First-principles data

compound	functional	remark	thermodynamic energy threshold E_thr at 0 K [eV]
dissociative electron attachment to gas-phase CuCl2 yielding CuCl⁻ + Cl	CCSD(T)//ωB97X-D3(BJ)	not checked against measurements	1.15
gas-phase dissociative electron attachment e⁻ + RhMeF2 → RhF2 + CH3⁻	r2SCAN-D4//ωB97X-D3(BJ)	not checked against measurements	2.22
the gas-phase dissociative electron attachment e⁻ + AlMe2(OCH2CF3) → AlMe(OCH2CF3) + CH3⁻	ωB97M-V//ωB97X-D3(BJ)	not checked against measurements	3.62
the gas-phase dissociative ionization e⁻ + InMe(NH2) → InMe + NH2⁺ + 2 e⁻	ωB97M-V//ωB97X-D3(BJ)	not checked against measurements	12.75
fragmentation of gaseous Co(SiCl3) into Co⁻ and SiCl3 upon electron attachment	B2GP-PLYP-D3(BJ)//ωB97X-D3(BJ)	not checked against measurements	1.83
dissociative ionization of gaseous TaClBr3 into TaBr3 + Cl⁺ + 2 e⁻ by electron impact	CCSD(T)//ωB97X-D3(BJ)	not checked against measurements; a ground state's spin is unsure	17.33
dissociative ionization of gaseous RhCl2Br into RhCl2 + Br⁺ + 2 e⁻ by electron impact	B2GP-PLYP-D3(BJ)//ωB97X-D3(BJ)	not checked against measurements; a ground state's spin is unsure	13.55
gas-phase dissociative ionization e⁻ + ZrCl(NMe2) → ZrCl + NMe2⁺ + 2 e⁻	r2SCAN-D4//ωB97X-D3(BJ)	not checked against measurements; a ground state's spin is unsure; the ion is taken intact, though it has a lower isomer	12.44